Crystal, System, experimental value, Functional, Calculated VBM–CBM gap [eV]
fcc Ag, "(111) face, 7.2 Å film", "bulk Ag (Fm-3m): band gap = 0 eV (a metal, no gap)", RPBE, 0.0